Computed values

ordered In0.125Al0.875N (Cm, no. 8), iron-for-aluminum substitution, ordered alloy, 2a site coordinated by 4 N at an average distance of 1.91 Å, Δμ_Fe = -0.11 eV and Δμ_Al = -3.06 eV relative to the elemental phases by r2SCAN with HSE06 band edges (remark: not checked against measurements) => E_f(q = +2, E_F = E_VBM) -0.46 eV, E_f(q = +1, E_F = E_VBM) -0.36 eV, E_f(q = 0, E_F = E_VBM) 0.48 eV, E_f(q = -1, E_F = E_VBM) 3.82 eV, E_f(q = -2, E_F = E_VBM) 9.07 eV, E_form (E_F at midgap) 0.48 eV
non-crystalline In-Zn oxide of metal composition In:Zn = 1:3, In atom (bonded to 5 O; 3.67 Å from the defect) at an O vacancy holding one H (charge -1; as H on metal; the missing O was bonded to 3 In and 1 Zn; nearest metals Zn at 1.8 Å, In at 1.9 Å, Zn at 2.0 Å, In at 2.8 Å and In at 3.7 Å) by HSE06 on r2SCAN geometries (remark: such values missed their lab check, which had only other elements; a learned potential made the glass; it may ionize in a larger cell; metals trap two of the electrons, and in HSE06 such forms are almost never as stable as charge +1; includes a lasting rearrangement of the glass) => ¹¹⁵In C_Q 203 MHz
intermediate of the gas-phase ligand exchange WOF4 + Al(N(CH3)2)3 → WO(N(CH3)2)F3 + Al(N(CH3)2)2F, singlet, with both the reactant and the product bonds by ωB97X-D3(BJ) => W–F distance (bond broken in the reaction) 2.20 Å, W–F Mayer BO (bond cleaved in the reaction) 0.31, Al–N distance (bond broken in the reaction) 2.01 Å, Al–N Mayer BO (bond cleaved in the reaction) 0.54, distance between the W and N atoms that become bonded in the reaction 2.12 Å, Mayer bond order of the W–N bond formed in the reaction 0.75
an O vacancy near the interface of amorphous La2O3 on amorphous SiO2, 4.9 Å into the amorphous La2O3 from interface 1, at a site bonded to 4 La, Fermi level at the VBM of amorphous La2O3, against O2 molecules by DFT (r2SCAN) (remark: one site in one model; includes a wider rearrangement of the stack; the carrier is trapped on other atoms nearby; not converged with the cell's size; not checked against measurements) => E_f (q = -1) 8.95 eV
LaAlO3 in non-crystalline form, reaction La-O + CH3OH → La-OCH3 + H-O of one molecule with one La-O bond, one typical site: 2.64 Å bond, attacked La with 7 O neighbors, leaving O with 2 Al and 1 La neighbors, angles to the bond 92° and 113° by r2SCAN+rVV10 (remark: not checked against measurements; a learned potential made the glass; other bonds change too; the search is unsure in glasses with a metal) => ΔE(free molecule + empty glass → pre-reaction complex) 1.69 eV
Si(100)-(2×1), with one Br on each dimer atom, recoil ejection of SiBr from the surface, kick along the outward normal to the group SiBr as a whole, which has 3 Si-Si bonds to the surface and whose Si lies 2.10 Å below the highest atom, 1.18 nm² cell at 0 K, one trajectory after a recoil of 17.36 eV by r2SCAN molecular dynamics => SiBr height at 77.09 fs relative to its initial position 3.54 Å, SiBr height at 90.5 fs relative to its initial position 4.06 Å, SiBr height at 103.54 fs relative to its initial position 4.55 Å
non-crystalline Ga-Zn oxide of metal composition Ga:Zn = 1:2, Zn atom (bonded to 4 O; 2.73 Å from the defect) at an O vacancy holding one H (charge -1; as H on metal; the missing O was bonded to 4 Zn; nearest metals Zn at 1.8 Å, Zn at 1.8 Å, Zn at 2.0 Å, Zn at 2.2 Å and Ga at 3.1 Å) by DFT (r2SCAN) (remark: not checked against measurements; a learned potential made the glass; it may ionize in a larger cell; metals trap two of the electrons, and in HSE06 such forms are almost never as stable as charge +1; without the cell's charged background, about 0.2 eV higher per unit of positive charge; with the core hole its sign may differ) => initial-state Zn 1s core-level binding energy shift relative to the Zn average in the defect-free film 0.02 eV, Zn 1s BE shift (initial state only, same atom, defective minus pristine) -0.12 eV
an O vacancy near the interface of SiO2 on relaxed Si0.75Ge0.25(001), 3.1 Å into the amorphous SiO2 from interface 1, at a site bonded to 2 Si by TASK (remark: one site in one model; one charge is only metastable; not converged with the cell's size; the same calculation in HSE06 missed its lab check) => (+2/+1) charge transition level above the VBM of Si0.75Ge0.25 -0.86 eV, (+2/0) charge transition level above the VBM of Si0.75Ge0.25 -1.76 eV